First-principles data

B2 VRu [Pm-3m], silicon substituting for vanadium, 1/16 substitution by PET-OMat-S (machine-learned potential) → substitution energy E_sub -1.83 eV